Simulation summary

SiH$_{3}$SiH$_{2}$ adsorbed on Ni/Si-terminated NiSi(111) precovered with 1.3 iPr-amd per nm², 1.54 nm² cell, iPr-amd: N,N'-diisopropylacetamidinate | rev-vdW-DF2 | shortest adsorbate-surface Si-Si bond length 2.37 angstrom | d_Si–H of the adsorbed species 1.50 angstrom | Si–Si bond length in the adsorbate 2.35 angstrom
SiH$_{3}$SiHSiH$_{3}$ on the Si-terminated PtSi(011) surface (axes b < a < c) with a precoverage of 15.8 Si per nm², lateral cell area: 1.58 nm² | rev-vdW-DF2 (remark: the surface itself rearranges; the layer rearranges into a lower form than its reference; the search may have missed a lower arrangement of the layer) | shortest adsorbate-surface Si-Si bond length 2.35 angstrom | longest silicon-hydrogen bond length in the adsorbate 1.50 angstrom | Si–Si bond length in the adsorbate 2.35 angstrom